Calculated properties

Q: What does transition-state theory on r2SCAN+rVV10 give for the reaction Hf(MeCp)2Me(OMe) → Hf(MeCp)2(OMe)* + Me* (Hf(MeCp)2Me(OMe) = methoxo(methyl)bis(methylcyclopentadienyl)hafnium) at a full inhibitor layer of butanethiol (bound by BuSH → C4H9S* + ½ H2; 6.1 per nm²), less one molecule per cell, on pristine Cu(111) (A = 1.48 nm², P = 10 Pa) (remark: not checked against measurements; a lower path may exist; a product has no bond to the surface, and might desorb; a surface atom is drawn up, over an unknown barrier; an unconfirmed saddle; the product can fall back, so it assumes a further step that takes 1 s; with estimated vibrations)?
A: The log10 of the net rate per site in s⁻¹, ignoring competing reactions (150 °C) is -33.8, the log10 of the net rate per site in s⁻¹, ignoring competing reactions (250 °C) is -28.5 and the log10 of the net rate per site in s⁻¹, ignoring competing reactions (350 °C) is -26.2.

Task: estimate the HSE06 on r2SCAN+rVV10 geometries result for Hf0.5Zr0.5O2 in the centrosymmetric orthorhombic Pbcn structure with lanthanum substituting for 6.25% of the cations and fluorine for 3.12% of the anions (no applied stress, one SQS realization with cell contents Hf15Zr15La2O62F2) (remark: not checked against measurements).
Answer: energy relative to the polar Pca21 phase 14.9 meV per formula unit

Task: estimate the scalar-relativistic MP2 result for the isolated neutral Ne–Ca diatomic system (different orbitals for different spins, lowest state found) (remark: unlike r2SCAN's).
Answer: net number of unpaired spins (0.8 Å apart) 0.00

Task: estimate the r²SCAN result for S on O's site next to S on O's site in wurtzite ZnO (P63mc) (charge +2).
Answer: Bader charge of Zn (one atom 2.1 Å from the defect's centre) 1.14 e, Bader charge of Zn (mean over 4 atoms 2.8 Å from the defect's centre) 1.21 e, Bader charge of O (mean over 2 atoms 3.0 Å from the defect's centre) -1.26 e, Bader charge of O (mean over 2 atoms 3.1 Å from the defect's centre) -1.25 e, Bader charge of O (mean over 2 atoms 3.6 Å from the defect's centre) -1.26 e and Bader charge of O (one atom 3.7 Å from the defect's centre) -1.26 e

Q: What does r2SCAN+rVV10 give for one HCl molecule in amorphous phosphosilicate with a 1:8 phosphorus-to-silicon atom ratio (represented by Si32P4O74) (at the saddle point of the bottleneck found in one amorphous cell, encircled by 8 Si, 2 P and 10 O atoms, centered 2.03 Å from the closest unperturbed network atom, H and O making the closest contact at 1.36 Å) (remark: the glass is a bond-switching model; for the intact gas, which may also react with the glass)?
A: The Bader charge of the molecule is -0.07 e, the bond length in the molecule is 1.407 Å, the largest displacement of an atom of the glass is 1.13 Å and the strain energy of the glass is 0.97 eV.

Task: estimate the r2SCAN+rVV10 result for the reaction [C4H7O]* + Mo(PhEt)2 → [C4H7O]Mo(PhEt)* + PhEt (Mo(PhEt)2 = bis(ethylbenzene)molybdenum) at a full inhibitor layer of butanal (bound by butanal → C4H7O* + ½ H2; 5.6 per nm²), less one molecule per cell, on bare (100) face of TiN (surface cell area 1.78 nm²) (remark: not checked against measurements; from a constrained structure, not a true saddle; the true top may be higher).
Answer: transition-state energy (relative to the separated reactants) 0.53 eV and activation barrier (from the adsorbed state) 1.45 eV

Task: estimate the rev-vdW-DF2 result for the dissociation of adsorbed SiClI2 into adsorbed SiI2 and Cl on the Ni/Si-terminated NiSi(111) surface (remark: not checked against measurements; the surface itself rearranges; a bond is so stretched that an adsorbate may be little more than its pieces).
Answer: reaction energy (each species adsorbed separately) -0.70 eV

Q: What does ωB97M-V//PBE0-D3(BJ) give for the gas-phase reaction SnMe3(SMe) → SnMe3 + SMe (remark: not checked against measurements)?
A: The bond dissociation enthalpy at 298 K is 298.4 kJ/mol, the Gibbs energy of reaction at 298 K and 1 bar is 252 kJ/mol, the Gibbs energy of reaction at 500 K and 1 bar is 218 kJ/mol and the Gibbs energy of reaction at 700 K and 1 bar is 184 kJ/mol.

Q: What does RPBE + defect scattering theory give for hexagonal Pd2Si (P-62m) (remark: not checked against measurements; this defect holds the excess only above a site fraction of about 9e-04 at 400 °C; the crystal distorts easily, so it may depend on the cell; may not be converged with the cell's size; a host atom left its site as it relaxed; may depend on the cell's size)?
A: The residual resistivity per at.% of excess Pd (dilute limit, with Pd on Si's site as the compensating defect, at the 2c Si site) is 51.4 μΩ cm.

Q: What does r2SCAN on r2SCAN+rVV10 geometries give for a surface O atom (bonded to 3 Mo, and to Si of the adsorbate; 0.1 Å above the adsorbate-free surface's top heavy atom) beside intact adsorbed SiMe2(NMe2)2 on Mo(110)-(2×1) with 0.5 ML of O in threefold hollow sites (areal coverage of 0.89 per square nanometer)?
A: The Bader charge of O (ground state) is -1.28 e and the Bader charge of O (with the core hole, counting its charge) is -0.86 e.

Q: What does scalar-relativistic MP2 give for an isolated pair of neutral He and Sr atoms (lowest electronic state found, relative to the separate atoms) (remark: not checked against measurements)?
A: The interaction energy (0.07 Å apart) is 9116.7 eV, the interaction energy (0.1 Å apart) is 5342.6 eV, the interaction energy (0.125 Å apart) is 3714.3 eV, the interaction energy (0.15 Å apart) is 2695.9 eV, the interaction energy (0.2 Å apart) is 1556.4 eV and the interaction energy (0.25 Å apart) is 992.8 eV.

Task: estimate the rev-vdW-DF2 result for CH3C(O)NCH2/Rh(111) (remark: this method missed its lab check on binding energies).
Answer: harmonic free energy of adsorption at 10 Pa (200 °C) -0.98 eV, harmonic free energy of adsorption at 10 Pa (300 °C) -0.67 eV and harmonic free energy of adsorption at 10 Pa (400 °C) -0.37 eV

Task: estimate the r²SCAN result for F on O's site in amorphous Ga-Zn oxide (Ga:Zn = 1:5) (charge -1, as a fluoride ion, with two electrons trapped near it, with F bonded to Ga at 1.99 Å, Zn at 2.04 Å) (remark: a learned potential made the glass; the ion has left its site, so it's more like an interstitial near a neutral vacancy).
Answer: highest harmonic wavenumber of the defect's atoms, with the host held 355 cm-1 and Bader charge of that F -0.80 e

Task: estimate the rev-vdW-DF2 result for the reaction WOF4* + Al* → WOF3* + AlF* on the W(110) surface (remark: this method missed its lab check; the path may rise further; only an estimate, as no saddle converged).
Answer: activation barrier from the separately adsorbed reactants 0.03 eV

Task: estimate the PBEsol result for perovskite BaTiO3 with 5 Ca for Ba in 8 formula units (one quasi-random cell, stress-free, space group Pmm2, pseudocubic axes a ≤ b ≤ c) (remark: the same calculation in PBEsol on the r2SCAN+rVV10 structure missed its lab check).
Answer: optical permittivity along a 6.03, optical permittivity along b 6.04 and optical permittivity along c 5.35

Task: estimate the r2SCAN with a full core hole result for an O atom (neighbours In at 2.15 Å (which has 5 O), In at 2.17 Å (6 O), In at 2.18 Å (6 O), In at 2.45 Å (6 O)) in amorphous phase of In-Ga-Zn-O with 2:1:1 cation stoichiometry (defect-free, melt-quenched sample 4, broadened by 1 eV, energy scale aligned to the experimental peak of ZnO) (remark: such values missed their lab check; a learned potential made the glass).
Answer: onset of the O K-edge absorption (where the cross-section reaches 0.25 Mb) 531.47 eV, centroid of the O K-edge absorption (over 528 to 548 eV) 538.42 eV, peak energy of the O K-edge absorption (1st of 3 peaks) 533.0 eV, peak energy of the O K-edge absorption (2nd of 3 peaks) 538.3 eV and peak energy of the O K-edge absorption (3rd of 3 peaks) 543.1 eV

Task: estimate the LAK on r2SCAN geometries result for an O atom (bonded to 2 In and 1 Ga; 2.69 Å from the defect) at interstitial H (charge -1; as H on metal; nearest metals Zn at 1.7 Å, In at 2.2 Å, In at 2.2 Å, Ga at 2.9 Å and In at 3.3 Å) in amorphous InGaZnO4 of low density (4.75 g/cm³) (remark: such values missed their lab check; a learned potential made the glass; usually not the lowest form at this charge; includes a lasting rearrangement of the glass).
Answer: quadrupole coupling C_Q of ¹⁷O 5.17 MHz

Q: What does r²SCAN give for a Ga atom (neighbours O at 1.82, 1.84 and 1.86 Å; nearest metal Ga at 3.04 Å; 1.7 Å from the defect) at an O vacancy (charge +1; the missing O was bonded to 3 Ga; nearest metals Ga at 1.7 Å, Ga at 1.8 Å, Ga at 1.9 Å, Zn at 3.5 Å and Zn at 3.5 Å) in amorphous phase of In-Ga-Zn-O with 1:3:2 cation stoichiometry (remark: not checked against measurements; a learned potential made the glass; this method's Ga and In couplings were 30 to 70% too small in two measured radicals; the isotropic part lacks core polarization; this form is never the stable one in HSE06)?
A: The isotropic ⁶⁹Ga hyperfine coupling is 579 MHz, the principal ⁶⁹Ga hyperfine value (smallest in size) is 542 MHz, the principal ⁶⁹Ga hyperfine value (middle in size) is 546 MHz and the principal ⁶⁹Ga hyperfine value (largest in size) is 649 MHz.

Q: What does r2SCAN-D4/SMD//B3LYP-D4 give for Si–Ge bond cleavage in SiF3-GeH3 (a cluster model of SiGe) by F⁻ in aqueous solution (associative attack at 1 molar etchant, with 3 more water molecules included explicitly) (remark: this method missed its lab check; ωB97M-V's barriers for Ge and SiGe are far above those from measured etch rates)?
A: The Gibbs energy barrier at 25 °C (largest rise from the reactants or any minimum reached first) is 43.9 kJ/mol and the log10 of the Eyring rate per bond in s⁻¹ (25 °C, 1 mol/L of etchant) is 5.1.

Q: What does r²SCAN give for Sb-doped SiGe (F-43m, 8.7×10²⁰ cm⁻³, 3.7% of Si sites substituted) (long-range-ordered alloy, regularly spaced neutral dopants, constrained to the pristine r2SCAN cell, no SO coupling) (remark: not checked against measurements)?
A: The energy of the conduction valley at L relative to the band edge (undoped host) is 0.421 eV and the change on doping in the energy of the conduction valley at L relative to the band edge is -0.003 eV.

Q: What does r2SCAN+rVV10 give for an unsupported 6-cation-layer (001) slab cleaved from ferroelectric o-HfO2 (Pca21) (polar direction c, strained -3% along both in-plane directions, compensating ions added per 25 Å² cell: 1 OH⁻ on the positive side, 1 H⁺ on the negative side) (remark: not checked against measurements)?
A: The surface energy (mean of both faces, relative to the equally strained crystal and free H2O at 0 K) is 1.57 J/m2, the energy relative to the bulk monoclinic (P21/c) phase without strain and free H2O at 0 K is 549.6 meV per cation and the energy of the equally strained crystal that it was cut from relative to the bulk monoclinic (P21/c) phase without strain is 145.9 meV per cation.

Q: What does DD-PBE0 on HSE06 geometries give for Sn at a substitutional site neighboring an interstitial Fe atom (Sn_{Si}–Fe_{i}) in diamond cubic Si (charge +1, spin 3/2, about C2v symmetry, nucleus: Si with 4 Si at 2.35 to 2.36 Å, 4.77 Å from the atom with the most spin, mean of 2 alike)?
A: The net spin on the atom (in its Voronoi cell) is 0.001 electrons.

Task: estimate the HSE06 result for the O vacancy (V_{O}) in cubic MgO (Fm-3m) (global-minimum configuration found for each charge state) (remark: the supercell may bias an open shell's anisotropy; not checked against measurements).
Answer: slope of the formation energy with tensile biaxial strain in the (001) plane (charge +1, Fermi level at the valence band top) -36 meV/% and slope of the formation energy with tensile strain under uniaxial stress along [110] (charge +1, Fermi level at the valence band top) -17 meV/%

Q: What does r²SCAN give for a Zn atom (bonded to 4 O; 2.45 Å from the defect) at an O vacancy holding one H (charge +1; as H on metal; the missing O was bonded to 2 Ga and 2 Zn; nearest metals Ga at 1.7 Å, Zn at 2.5 Å, Zn at 2.7 Å, Zn at 3.4 Å and Ga at 3.6 Å) in amorphous gallium-zinc oxide (1:2 Ga:Zn) (remark: such values missed their lab check; a learned potential made the glass; includes a lasting rearrangement of the glass)?
A: The quadrupole coupling C_Q of ⁶⁷Zn is 23.3 MHz and the field-gradient asymmetry η is 0.79.